| crystal | symmetry | system | theory | remark | result |
|---|---|---|---|---|---|
| FeCoPt6 | Fm-3m, cubic | - | hybrid DFT (HSE06) | - | single-crystal elastic constant C44 131.2 GPa; maximum site-projected spin moment 3.791 Bohr magnetons; Poisson's ratio (Voigt–Reuss–Hill average) 0.325; aggregate compressional wave velocity V_P 4.452 km s⁻¹; transverse elastic wave velocity in the polycrystal 2.269 km s⁻¹; Debye temperature derived from elastic moduli 309.1 K |
| CuCoS2 | P21/m, monoclinic | - | DFT-PBEsol | - | bulk elastic modulus 117 GPa |
| Nb2PtSi2 | P4/mbm, tetragonal | - | DFT-PBEsol | - | electronic DOS in a window of about ±0.4 eV centered on the Fermi energy 0.547 states/eV per atom |
| SrMg3La2(110) surface | P4/mmm, tetragonal | 8.4 Å film | DFT-PBEsol | - | surface energy γ 0.75 J m-2 |
| Y3PdAl3Si2 | - | (10-10) slab, about 12 Å thick (on the ordered crystal's own axes), with Lu for the outermost Y | DFT-PBEsol | - | average nearest-neighbour interatomic distance 2.698 Å; thickness t measured between outermost atomic centres 10.61 Å; substituent–host NN distance in the slab 2.779 Å |
| Cs2ZnSi | Cmcm, orthorhombic | neutral cesium-site vacancy (V_Cs), 32-atom cell | hybrid DFT (HSE06) | - | calculated widest gap in the density of states around E_F 0.778 eV; maximum site-projected spin moment 0.061 Bohr magnetons |
| TiCuB | Cmcm, orthorhombic | - | DFT (LDA) | - | electronic DOS in a window of about ±0.2 eV centered on the Fermi energy 0.368 states/eV per atom |
| LaLuB4C4 | P4/m, tetragonal | - | SCAN | - | electronic DOS in a window of about ±0.4 eV centered on the Fermi energy 0.175 states/eV per atom |
| Zn2GeTe4 | C2, monoclinic | - | DFT-PBEsol | - | V/N 28.8 A^3/atom |
| HgSe(100) surface | Pmn21, orthorhombic | 7.9 Å film | sX-LDA | doubtful: a label or description may not fit the structure that was computed | EA 4.75 eV |
| Sr3InO | Pm-3m, cubic | tin substitutional on indium (Sn_In), 1 in 7 | DFT (r2SCAN) | - | substitution energy -1.13 eV |
| PuCoC2 | Amm2, orthorhombic | - | DFT-PBEsol | - | V/N 11.7 A^3/atom |
| In7N3P3As | Cm, monoclinic | silicon substitutional on indium (Si_In) (site 1 of 7), 7.14% Si | OFR2 | - | electronic DOS in a window of about ±0.4 eV centered on the Fermi energy 0.114 states/eV per atom |
| GaAlBAs3 | Pm, monoclinic | - | DFT-PBEsol | - | lattice parameter a 6.640 Å; b lattice parameter 3.768 Å; c-axis lattice parameter 9.311 Å |
| LiZrPtGa(110) surface | F-43m, cubic | 11.1 Å film | WC | doubtful: it includes the strain energy of another functional's geometry | surface energy γ 1.78 J m-2 |
| Ti3IrPdIn3 | P-6, hexagonal | manganese substitutional on titanium (Mn_Ti), 1 in 9 | HSE12 | doubtful: the cells may be in different spin or electronic states, so their differences needn't come from the stated change | electronic DOS in a window of about ±0.4 eV centered on the Fermi energy 0.338 states/eV per atom; spin polarization around the Fermi energy -0.43 %; total spin moment per cell 4.503 Bohr magnetons |